At the r2SCAN level, a Sn<sub>As</sub> center in Sc<sub>3</sub>As<sub>2</sub>Se (No. 12) (substitution level 1/10) shows a lattice constant a of 6.730 angstrom, a b of 11.68 angstrom, a unit-cell parameter c of 3.889 angstrom, a mean distance between the dopant and its 6 nearest neighbours of 2.823 angstrom and a relative change in volume per atom of 1.671 %.
At the r2SCAN level, a Ga<sub>Al</sub> center (site 1 of 2) in Al<sub>3</sub>ZnNi<sub>4</sub> (No. 123) (substitution level 1/12) shows a lattice constant a of 2.866 angstrom, a unit-cell parameter c of 11.39 angstrom, a mean distance between the dopant and its 8 nearest neighbours of 2.481 angstrom and a relative change in volume per atom of 0.068 %.
At the r2SCAN level, a P<sub>S</sub> center in CdHgSTe (No. 160) (substitution level 1/7) shows a lattice constant a of 4.384 angstrom, a unit-cell parameter c of 21.88 angstrom, a mean distance between the dopant and its 4 nearest neighbours of 2.483 angstrom and a relative change in volume per atom of -0.661 %.
According to r2SCAN, InScN<sub>2</sub> (No. 47) has a lattice constant a of 3.246 angstrom, a b of 4.585 angstrom and a unit-cell parameter c of 9.680 angstrom.
According to r2SCAN, GaLa<sub>5</sub>Te<sub>8</sub> (No. 82) has a lattice constant a of 9.717 angstrom and a unit-cell parameter c of 9.735 angstrom.
According to r2SCAN, a Ga<sub>Si</sub> center (site 4 of 4) in WSi<sub>4</sub>C<sub>5</sub> (No. 160) (substitution level 1/16) has a lattice constant a of 3.109 angstrom, a unit-cell parameter c of 39.35 angstrom, a mean distance between the dopant and its 4 nearest neighbours of 2.012 angstrom and a relative change in volume per atom of 1.007 %.
According to r2SCAN+D3(BJ), Br substituting for S in GeS2 (P42/nmc) (1 in 16) has a lattice constant a of 3.513 angstrom, a mean distance between the dopant and its 2 nearest neighbours of 2.567 angstrom and a relative change in volume per atom of 3.248 %.
According to r2SCAN, a Mg<sub>In</sub> center (site 4 of 5) in GaIn<sub>5</sub>P<sub>2</sub>Sb<sub>4</sub> (No. 25) (substitution level 1/10) has a lattice constant a of 4.348 angstrom, a b of 4.406 angstrom, a unit-cell parameter c of 19.16 angstrom, a mean distance between the dopant and its 4 nearest neighbours of 2.771 angstrom and a relative change in volume per atom of -0.657 %.
According to PBEsol, δ-HfN has a lattice constant a of 4.490 angstrom. Experiment gives it a = 4.5 Å (NaCl type).
At the r2SCAN level, a Sn<sub>Pb</sub> center in PbNiF<sub>6</sub> (No. 148) (substitution level 1/4) shows a lattice constant a of 5.098 angstrom, a unit-cell parameter c of 14.11 angstrom, a mean distance between the dopant and its 6 nearest neighbours of 1.981 angstrom and a relative change in volume per atom of -0.889 %.
According to r2SCAN, AgRhMg<sub>5</sub> (No. 123) has a lattice constant a of 4.568 angstrom and a unit-cell parameter c of 6.589 angstrom.
According to r2SCAN, a Se<sub>S</sub> center in CuY<sub>2</sub>S<sub>2</sub>Te<sub>2</sub>O<sub>14</sub> (No. 2) (substitution level 1/6) has a lattice constant a of 5.170 angstrom, a b of 7.868 angstrom, a unit-cell parameter c of 8.166 angstrom, a mean distance between the dopant and its 4 nearest neighbours of 1.642 angstrom and a relative change in volume per atom of 0.735 %.
At the r2SCAN level, Cd<sub>5</sub>Mg<sub>3</sub>S<sub>6</sub>Se<sub>2</sub> (No. 8) shows a lattice constant a of 27.91 angstrom, a b of 4.159 angstrom and a unit-cell parameter c of 7.185 angstrom.
According to r2SCAN, CdMgSi<sub>2</sub>P<sub>4</sub> (No. 82) has a lattice constant a of 5.699 angstrom and a unit-cell parameter c of 10.34 angstrom.
At the r2SCAN level, a Cd<sub>Fe</sub> center (site 2 of 2) in 6H-FeBaO<sub>3</sub> (No. 194) (substitution level 1/6) shows a lattice constant a of 5.672 angstrom, a unit-cell parameter c of 14.21 angstrom, a mean distance between the dopant and its 6 nearest neighbours of 2.219 angstrom and a relative change in volume per atom of 5.697 %.
At the r2SCAN level, InZrSb<sub>2</sub> (No. 38) shows a lattice constant a of 4.325 angstrom, a b of 4.032 angstrom and a unit-cell parameter c of 11.52 angstrom.
At the r2SCAN level, a S<sub>O</sub> center (next to 2 Fe and 2 Ti) in Ti<sub>2</sub>FeO<sub>5</sub> (No. 2) (substitution level 1/20) shows a lattice constant a of 5.240 angstrom, a b of 5.681 angstrom, a unit-cell parameter c of 7.139 angstrom, a mean distance between the dopant and its 4 nearest neighbours of 2.331 angstrom and a relative change in volume per atom of 3.758 %.
According to r2SCAN, a Nb<sub>Mg</sub> center in chalcopyrite MgSiP<sub>2</sub> (No. 122) (substitution level 1/10) has a lattice constant a of 5.681 angstrom, a unit-cell parameter c of 10.30 angstrom, a mean distance between the dopant and its 4 nearest neighbours of 2.464 angstrom and a relative change in volume per atom of -0.023 %.
According to PBEsol, a thin film exposing the (100) face of Al<sub>4</sub>Cu<sub>2</sub>Co (≈12-Å-thick layer, indices in the ordered crystal's lattice basis) has a lattice constant a of 2.785 angstrom, a b of 8.019 angstrom, a ⟨d<sub>NN</sub>⟩ of 2.505 angstrom and a thickness between the outermost atoms of 11.37 angstrom.
At the r2SCAN level, Mn replacing Nb in Hf₂NbWC₄ (P-1, No. 2) (1-in-4 replacement) shows a lattice constant a of 3.183 angstrom, a b of 5.517 angstrom, a unit-cell parameter c of 5.520 angstrom, a mean distance between the dopant and its 6 nearest neighbours of 2.191 angstrom and a relative change in volume per atom of -0.880 %.
At the PBEsol level, TlCdLi<sub>2</sub> (No. 216) shows a lattice constant a of 6.726 angstrom, a ρ<sub>calc</sub> of 7.219 g/cm³, a ⟨d<sub>NN</sub>⟩ of 2.912 angstrom and a minimum atomic pair distance r<sub>min</sub> of 2.912 angstrom.
At the PBEsol level, Pt<sub>9</sub>Fe<sub>2</sub>Cr (No. 123) shows a lattice constant a of 3.860 angstrom, a unit-cell parameter c of 11.59 angstrom, a ρ<sub>calc</sub> of 18.45 g/cm³, a ⟨d<sub>NN</sub>⟩ of 2.728 angstrom and an average distance from Cr to its 12 nearest neighbors of 2.732 angstrom.
At the PBEsol level, Al<sub>4</sub>CuRu (No. 125) shows a lattice constant a of 5.938 angstrom, a unit-cell parameter c of 5.157 angstrom, a ρ<sub>calc</sub> of 4.977 g/cm³, a ⟨d<sub>NN</sub>⟩ of 2.532 angstrom and a minimum atomic pair distance r<sub>min</sub> of 2.531 angstrom.
According to r2SCAN, Hf<sub>3</sub>Si<sub>2</sub> (No. 127) has a lattice constant a of 7.001 angstrom and a unit-cell parameter c of 3.660 angstrom. Measurements on it find a = 7, c = 3.671 Å (U3Si2 type).